Calculated properties

compound & space group & system & theory & shear modulus [GPa] & Young's modulus [GPa] \\
\hline
Ba2Au17 & R-3m & no spin & r2SCAN & 20.5 & 58 \\
Fe₃Ni₁₂Zn & P4/mmm, No. 123 & - & r2SCAN & 102 & 263 \\